K4GaB3C4 (Imm2, no. 44) / DFT (PBEsol) / energy of formation: 0.4 eV per atom
Ti2HgIBr3 (Cm) / rVV10 (remark: doubtful: it includes the strain energy of another functional's geometry) / energy of formation: -1.0 eV per atom